First-principles data

Task: estimate the GGA-PBE result for the nickel phosphide Ni3P [Pm-3m, no. 221].
Answer: formation energy per atom -0.3 eV atom⁻¹
In experiments on Ni3P (I-4), the formation enthalpy is -47.83 kcal/mol, or -0.5185 eV/atom (298 K).

Task: estimate the r2SCAN meta-GGA result for the cerium iridium antimonide CeIrSb [Pnma, no. 62].
Answer: formation energy per atom -1.0 eV atom⁻¹

Task: estimate the r2SCAN+rVV10 result for the potassium chloride KCl3 [Pa-3, no. 205].
Answer: mean atomic volume 28 Å³ per atom

Q: What does r2SCAN meta-GGA give for the (100) surface of rock-salt YS [Fm-3m]?
A: The electron work function is 2.2 eV.